DFT results

| Crystal | Space group | System | Theory | Remark | Result |
|---|---|---|---|---|---|
| gas-phase dissociation SnMe3(NHtBu)⁺ → SnMe3 + NHtBu⁺ (rearranged) | - | - | ωB97M-V//ωB97X-D3(BJ) | not checked against measurements | fragmentation energy at 0 K 0.66 eV |
| gas-phase dissociation CoHCl2⁺ (rearranged) → CoHCl⁺ (rearranged) + Cl | - | - | ωB97M-V//ωB97X-D3(BJ) | not checked against measurements; unsure, as CCSD(T) disagrees | fragmentation energy at 0 K 3.03 eV |
| monoclinic HfO₂ | - | Lu dopant on a Hf site next to a C dopant on an O site, charge +3, at a 3-fold site of O, C1 symmetry, local vibrational mode: the 2nd highest of 3, an asymmetric O-C-O stretch | PBEsol at r²SCAN's lattice | its lab check passed, but had no case like this; the structure may be metastable in r2SCAN | harmonic wavenumber 1159 cm^-1 |
| gas-phase reaction GaH2(SiH3) → GaH(SiH3) + H | - | - | r²SCAN-D4//PBE0-D3(BJ) | not checked against measurements | bond dissociation energy at 298 K (as an enthalpy) 317.7 kJ/mol |
| isolated system of one neutral bromine atom and one neutral tin atom | - | lowest-lying state found, central collision (b = 0), energy in the centre-of-mass frame | scalar-relativistic ωB97M-V | not checked against measurements | classical turning point at 1000 eV 0.672 angstrom; classical turning point at 3000 eV 0.4741 angstrom |
| reaction Ru(CH3)Cp(CO)2* → Ru(cyclo[CCHCHCHCH])(CH3)(CO)2* + H* on Ru(0001) | - | - | rev-vdW-DF2 | this method missed its lab check; it probably has a faster way to split | activation barrier relative to the adsorbed reactant 0.19 eV; transition-state energy referenced to the vapor-phase reactant -2.64 eV |
| amorphous InGaZnO4 of low density (5.53 g/cm³) | - | In atom (neighbours O at 2.11, 2.15, 2.18, 2.21, 2.21 and 2.24 Å; nearest metal Ga at 2.94 Å; 4.65 Å from the defect) at an O vacancy (charge +1; the missing O was bonded to 2 Ga and 3 Zn; nearest metals Ga at 1.6 Å, Zn at 2.3 Å, Zn at 2.4 Å, Ga at 2.4 Å and Zn at 2.4 Å) | HSE06 on r²SCAN geometries | a learned potential made the glass; this form is never the stable one in HSE06 | N_s↑ − N_s↓ in the atom's PAW sphere 0.003 electrons; p-electron spin moment of the atom within its PAW sphere 0.001 electrons; d contribution to the atomic spin moment inside the PAW sphere 0.001 electrons |
| amorphous In-Ga-Zn oxide (In:Ga:Zn = 2:3:1) | - | In atom (with a share of the trapped electrons; neighbours O at 2.08, 2.15 and 2.20 Å; nearest metal Ga at 2.75 Å; 1.77 Å from the defect) at an O vacancy (charge 0; the missing O was bonded to 1 In and 3 Ga; nearest metals In at 1.8 Å, Ga at 2.0 Å, Ga at 2.3 Å, Ga at 2.3 Å and Zn at 3.5 Å) | HSE06 ΔSCF on r²SCAN geometries | not checked against measurements; a learned potential made the glass | In 3d core-level binding energy shift relative to the In average in the defect-free film -0.99 eV |
| clean Mo(110) | - | reaction MoOCl4 → MoCl4* + O* at a full inhibitor layer of aniline (bound by aniline → C6H6N* + ½ H2; 2.6 per nm²), in-plane cell area 1.54 nm², pressure of the gas 10 Pa | transition-state theory on optB88-vdW//r²SCAN+rVV10 | not checked against measurements; each molecule is taken to wait as the bound ion; from a constrained structure, not a true saddle; the adsorbed precursor is ionized, so this holds only at about one per cell; the product can fall back, so it assumes a further step that takes 1 s; with estimated vibrations | log10(net TOF / s⁻¹) at 250 °C, without competing reactions -4.9; log10(net TOF / s⁻¹) at 400 °C, without competing reactions -3.9; log10(net TOF / s⁻¹) at 550 °C, without competing reactions -3.4 |
| α-quartz SiO₂ | P3₂21, No. 154 | O monovacancy next to an O monovacancy, charge -1, spin 1/2, about C2 symmetry, nucleus: Si with 2 O at 1.68 Å and 2 Si at 2.53 Å, with the most spin | HSE06 | the isotropic part lacks core polarization | ²⁹Si HFC A_xx (principal value of smallest magnitude) -579 MHz; median-magnitude eigenvalue of A(²⁹Si) -599 MHz; ²⁹Si HF tensor principal value A_ii (largest in magnitude) -684 MHz |
| Pb-alloyed RP Sr₂TiO₄ (4 Sr → Pb per 4 f.u.) | - | lowest arrangement found, stress-free, space group P21/m, the ideal Ruddlesden-Popper cell's axes a ≤ b, single domain at 0 K and fixed strain | r²SCAN+rVV10 with PBEsol's Born charges and ε∞ | this method missed its lab check | isotropic average of the static dielectric tensor 34.7; a-axis static dielectric constant 55.2; static permittivity in the b direction 23.3; c-axis static dielectric constant 25.5 |
| amorphous Si₃N₄, surface groups: 4.3 NH₂/nm² + 4.3 NH/nm² | - | reaction Mo(CO)6 → MoC6O6(NH2)* (in which the surface's Si-N bond parts, with what it took from the surface in brackets) at a full inhibitor layer of butyltrihydroxysilane (bound by Si(nBu)(OH)3 + NH2* → SiC4H11O3* + NH3; 3.4 per nm²), less one molecule per cell,, surface cell area 1.16 nm² | r²SCAN+rVV10 | one patch of a glass that a learned potential made; the reference layer relaxed to a lower form; the slab has a lower form | Bader atomic charge of the Si atom taking part in the reaction, at the transition state 3.07 e; Bader atomic charge of the N atom taking part in the reaction, at the transition state -1.34 e; Bader atomic charge of the C atom taking part in the reaction, at the transition state 0.94 e; Bader atomic charge of the O atom taking part in the reaction, at the transition state -1.37 e |